DFT results

## In3TeSe3 (R-3, rhombohedral)
r2SCAN+rVV10 results
bulk modulus: 32 GPa

## LiCu2Se2 (P-4m2, tetragonal)
r2SCAN results
bulk modulus: 42 GPa

## Mg6AgIn3 (P2_1/m, monoclinic)
r2SCAN+rVV10 results
bulk modulus: 49 GPa

## ZrMn6Si6 (P6/mmm)
r2SCAN results
bulk modulus: 173 GPa

## RhAsS (P2_13, cubic)
r2SCAN+rVV10 results
bulk modulus: 161 GPa

## rhombohedral K2Sn2O3 (R-3m)
r2SCAN results
bulk modulus: 33 GPa

## Ca3SbN (P6_3/mmc, hexagonal)
r2SCAN+rVV10 results
bulk modulus: 55 GPa

## Li3Fe5Cr10O24 (Cm, monoclinic)
r2SCAN+U results
bulk modulus: 171 GPa

## Ga4Sb3As (P-43m, cubic)
r2SCAN+rVV10 results
bulk modulus: 59 GPa

## TlZr3N2 (P6_3/mmc, hexagonal)
r2SCAN results
bulk modulus: 166 GPa

## BaSr2MgSi2O8 (P-3m1, trigonal)
r2SCAN+rVV10 results
bulk modulus: 114 GPa

## Ag2MgSiSe4 (I-4)
r2SCAN results
bulk modulus: 53 GPa